Crystal, Symmetry, Case, Theory, Result
Zr₂Zn, #194, -, HSE06, average DOS within approximately ±0.2 eV of the Fermi level 1.004 states/eV per atom
Sc₂Ti₄C₃, #12, constrained to the Zr₄Sc₂C₃ lattice, LDA, average DOS within approximately ±0.2 eV of the Fermi level 0.828 states/eV per atom
TiAuZn₂, #123, -, vdW-DF3-opt1, average DOS within approximately ±0.2 eV of the Fermi level 0.945 states/eV per atom; average band velocity magnitude at EF 3.648 10⁵ m/s
Ta₂VN₃, #8, -, PBEsol, average DOS within approximately ±0.2 eV of the Fermi level 0.092 states/eV per atom; Hill-averaged shear modulus GH 249.8 GPa; Young's modulus (Voigt–Reuss–Hill average) 607.2 GPa; ν (Hill average) 0.215; longitudinal sound speed in the polycrystalline material 7.378 km/s; transverse sound velocity vt of the polycrystalline aggregate 4.444 km/s
AuSn, P21/m, -, AM05, average DOS within approximately ±0.2 eV of the Fermi level 0.431 states/eV per atom; average band velocity magnitude at EF 9.959 10⁵ m/s
InZn₂, #12, -, rMS-RPBEl, average DOS within approximately ±0.2 eV of the Fermi level 0.286 states/eV per atom
VMo2CrO6, R3, at 4 GPa, HSE12s, average DOS within approximately ±0.2 eV of the Fermi level 0.324 states/eV per atom
CuGePSe, #160, -, r2SCAN, average DOS within approximately ±0.2 eV of the Fermi level 0.130 states/eV per atom